DFT results

GW (G0W0@PBE) predicts that Ga3AlP2As2 [Cm] has a calculated Eg of 2.09 eV.

B3LYP gives ordered Sc0.75Al0.25N [P-43m] (-0.75% uniaxial strain parallel to [110]) a calculated Eg of 4.10 eV.

revPBE predicts that ordered GaP0.625As0.375 [Pm] (biaxial ε∥ = +1.5%, (100) plane) has a calculated Eg of 0.62 eV.

GLLB-SC predicts that PbSi4C5 [I-4] has a calculated Eg of 3.24 eV.

RPBE gives W7Cr [C2/m] a calculated Eg of 0.00 eV.

PBEsol+D3(BJ) gives Al2Ge4O11 [P-1] a calculated Eg of 2.30 eV.

HSE06@PBE predicts that a sheet of Hf2Pt2Se3S5 (+1.5% biaxial strain in its plane) has a calculated Eg of 1.75 eV.

GW (G0W0@LDA) predicts that cubic BaTiO3 [Pm-3m] has a calculated Eg of 3.08 eV. When it is measured, the band gap is 3.41 eV (thermal gap from high-temperature equilibrium conductivity (above 600 C), conductivity minimum vs PO2).